Calculated properties

| compound | symmetry | case | method | remark | result |
|---|---|---|---|---|---|
| cubic ruthenium aluminide | Pm-3m, cubic | pulled along [111] under a steady isostatic pressure of 4 GPa, otherwise free to deform, stress and strain zeroed after pressurization | GGA-PBEsol | past the first instability in r2SCAN | true tensile stress (at 30% tensile strain) 25.6 GPa |
| atomic F adsorbed on W(110), with half a layer of O in threefold hollows (2×1) | - | surface coverage 0.88 /nm² | r2SCAN+rVV10 | - | deformation energy of the surface 0.10 eV; interaction energy of the deformed adsorbate and surface -4.98 eV; nonlocal dispersion term of the adsorption energy -0.11 eV; zero-point energy change on adsorption 0.05 eV; highest harmonic wavenumber of the adsorbate 445 cm-1 |
| amorphous Al2O3 with 7.2 OH per nm² | - | tetrakis(dimethylamido)molybdenum adsorbed on a full inhibitor layer of aniline (bound by aniline + OH* → C6H6N* + H2O; 4.5 per nm²), 1.11 nm² cell | transition-state theory on HSE06-D3(BJ)//r2SCAN+rVV10 | not checked against measurements; one patch of a glass that a learned potential made; the slab has a lower form; with estimated vibrations | log10 of the rate constant of molecular desorption in s⁻¹ (150 °C) 11.5; log10 of the rate constant of molecular desorption in s⁻¹ (250 °C) 12.9 |
| anti-CdI2-type tantalum hemicarbide | - | after r2SCAN structural relaxation | PBEsol + Boltzmann transport with a constant relaxation time | the same calculation in r2SCAN missed its lab check on Hall coefficients for a constant mean free path | ordinary weak-field Hall coefficient at 295 K (negative if electron-like) (field along a) -28.0 ×10⁻¹⁰ m³/C; ordinary weak-field Hall coefficient at 295 K (negative if electron-like) (field along c) -19.3 ×10⁻¹⁰ m³/C; ordinary weak-field Hall coefficient at 295 K (negative if electron-like) (averaged over directions) -25.1 ×10⁻¹⁰ m³/C |
| uncovered (0001) face of ruthenium | - | C atom (in C2H6N; bonded to 3 H and N; one of 2 alike) of the adsorbed product of the step Ti(NMe2)4 → Ti(NMe2)3* + NMe2*, at a coverage of 0.99/nm² | RPBE ΔSCF on r2SCAN+rVV10 geometries | not checked against measurements; the product may have lower forms | core-level C 1s binding-energy shift (relative to C bonded to 3 H and N in gaseous Ti(NMe2)4, after adding the adsorbate-free surface's work function) -0.72 eV |
| Si(100)-2×1:H, with a single H on every dimer atom | - | reaction MoO2Br2 → MoOBr2(H)* + O* (in which its Mo-O bond parts, with what it took from the surface in brackets), 1.18 nm² supercell, gas pressure 10 Pa | transition-state theory on rev-vdW-DF2//r2SCAN+rVV10 | this method missed its lab check on sticking probabilities | Arrhenius activation energy of the reaction from the adsorbed state (250 °C) 0.80 eV; log10 of the rate constant of the reaction from the adsorbed state in s⁻¹ (250 °C) 4.1; log10 of the reverse rate constant in s⁻¹ (250 °C) -2.7; log10 of the reaction probability per collision (250 °C) -10.0 |
| dissociation of adsorbed SiH3I into adsorbed SiH2I and H on the Si/Ti-terminated Ti5Si3(0001) surface | - | - | RPBE//rev-vdW-DF2 | its magnetic state may differ from rev-vdW-DF2's; the program warned about an electronic state; the barrier may be too low, as DFT didn't follow the whole path; it probably has a faster way to split | energy of the transition state relative to the gas-phase reactant -1.45 eV |
| Si3N4(0001) (β phase, NH2: 6.0 nm⁻², NH: 6.0 nm⁻²) | - | surface N atom (bonded to 2 H and Si, and to Al of the adsorbate; donating an H bond to N; level with the adsorbate-free surface's top heavy atom; one of 2 alike) beside the adsorbed product of the step N-AlEt2* + NH3 → N-AlEt(NH2)* + C2H6 (earlier: AlEt3 monomer binds at N-H and loses Et as C2H6), at a coverage of 0.67/nm² | r2SCAN+rVV10 | the product may have lower forms | bond length N-H 1.02 Å; bond length N-Si 1.78 Å; bond length N-Al (to the adsorbate) 2.23 Å; hydrogen-bond length from H to its acceptor (donated to N) 2.18 Å |
| amorphous In-Zn oxide (In:Zn = 1:1) | - | O atom (bonded to 2 In and 2 Zn; 3.13 Å from the defect) at interstitial H (charge -1; as a hydroxyl; nearest metals Zn at 2.5 Å, Zn at 2.5 Å, Zn at 2.6 Å, In at 2.6 Å and In at 2.6 Å) | r2SCAN meta-GGA | not checked against measurements; a learned potential made the glass; metals trap two of the electrons, and in HSE06 such forms are almost never as stable as charge +1; without the cell's charged background, about 0.2 eV higher per unit of positive charge; with the core hole its sign may differ | initial-state O 1s binding-energy shift (relative to its element's mean in the defect-free film) -0.17 eV; initial-state O 1s binding-energy shift (relative to the same atom without the defect) -0.12 eV |
| normal-density amorphous SiO2 generated by bond switching | - | one NH3 molecule, one amorphous cell, at its Si7O7 ring bottleneck, nearest atom 1.94 Å from the center in the gas-free matrix, minimum penetrant–matrix distance H–O 1.79 Å | rev-vdW-DF2 on r2SCAN+rVV10 geometries | not checked against measurements; the glass is a bond-switching model | barrier to permeation (highest point of the easiest path through the glass, relative to the free gas) 0.36 eV; barrier to diffusion (highest point of the easiest path through the glass, relative to the lowest site) 1.09 eV |
| monoclinic ordered Sc0.125Al0.875N | Cm, monoclinic | Re on the Sc site, chemically ordered alloy | r2SCAN with HSE06 band edges | spin-orbit coupling matters here, and is left out; less sure for a partly filled d or f shell; the host's gap may be too narrow | transition level above valence band (+2/+1) 2.72 eV; transition level below conduction band (+2/+1) 2.62 eV; transition level above valence band (+1/0) 3.51 eV; transition level below conduction band (+1/0) 1.83 eV |
| In-Ga-Zn oxide (amorphous, 1:2:1 metal atomic ratio) | - | O atom (bonded to 1 Ga and 2 Zn; 3.26 Å from the defect) at an O vacancy holding one H (charge -1; as H on metal; the missing O was bonded to 1 Ga and 3 Zn; nearest metals Zn at 1.7 Å, Zn at 1.8 Å, Zn at 2.3 Å, Ga at 2.8 Å and In at 3.5 Å) | r2SCAN meta-GGA | not checked against measurements; a learned potential made the glass; metals trap two of the electrons, and in HSE06 such forms are almost never as stable as charge +1; without the cell's charged background, about 0.2 eV higher per unit of positive charge; with the core hole its sign may differ | initial-state O 1s binding-energy shift (relative to its element's mean in the defect-free film) -0.66 eV; initial-state O 1s binding-energy shift (relative to the same atom without the defect) -0.02 eV |